Simulation summary

At the r²SCAN level, the O 1s core level of Cs4SnO4 (space group P21/c) (reference: IrO2, in space group 136) shows a binding energy with respect to the top of the valence band of 527.41 eV, a BE shift of -2.59 eV, a core-level binding energy shift due to initial-state effects of -4.00 eV and a final-state relaxation component of ΔBE of 1.40 eV.

At the HSE level, In 3d5/2 core electrons in luzonite-type In3GaAs4 (space group P-43m) shows a binding energy with respect to the top of the valence band of 441.28 eV.

At the r²SCAN level, the C 1s core level of Si(CN2)2 (space group Pn-3m) (reference: graphite, in space group 194) shows a binding energy with respect to the top of the valence band of 286.45 eV, a BE shift of 2.05 eV, a core-level binding energy shift due to initial-state effects of 0.12 eV and a final-state relaxation component of ΔBE of 1.93 eV.

According to r²SCAN, the Ca 2p core level of Ca2V2O7 (space group P-1) (reference: calcium, in space group 225) has a binding energy with respect to the top of the valence band of 343.94 eV, a BE shift of -2.26 eV, a core-level binding energy shift due to initial-state effects of -5.00 eV and a final-state relaxation component of ΔBE of 2.74 eV.

According to HSE, Fe 2p3/2 core electrons in monoclinic Cu4FeGe2S7 (space group C2) has a binding energy with respect to the top of the valence band of 705.34 eV.

At the HSE level, Ba 3d5/2 core electrons in orthorhombic Ba2SiO4 shows a binding energy with respect to the top of the valence band of 773.31 eV.

According to r²SCAN, O 1s core electrons in layered perovskite Ca3Ti2O7 (reference: IrO2, in space group 136) has a binding energy with respect to the top of the valence band of 527.47 eV, a BE shift of -2.53 eV, a core-level binding energy shift due to initial-state effects of -3.83 eV and a final-state relaxation component of ΔBE of 1.30 eV.

At the r²SCAN level, the Ga 2p core level of chalcopyrite Ga2AsP (space group I-42d) (reference: gallium, in space group 64) shows a binding energy with respect to the top of the valence band of 1116.58 eV, a BE shift of 0.18 eV, a core-level binding energy shift due to initial-state effects of -0.44 eV and a final-state relaxation component of ΔBE of 0.62 eV.

According to r²SCAN, O 1s core electrons in hexagonal Ba5Ru2O10 (space group P63/mmc) (reference: IrO2, in space group 136) has a binding energy with respect to the top of the valence band of 528.22 eV, a BE shift of -1.78 eV, a core-level binding energy shift due to initial-state effects of -2.52 eV and a final-state relaxation component of ΔBE of 0.73 eV.

At the HSE level, Ti 2p3/2 core electrons in orthorhombic BaTiOF4 (space group Pbcm) shows a binding energy with respect to the top of the valence band of 455.74 eV.

According to HSE, Si 2p3/2 core electrons in orthorhombic BaCu2Si2O7 (space group Pnma) has a binding energy with respect to the top of the valence band of 98.79 eV.

At the HSE level, Lu 4d5/2 core electrons in pyrochlore Lu2Sn2O7 shows a binding energy with respect to the top of the valence band of 188.54 eV.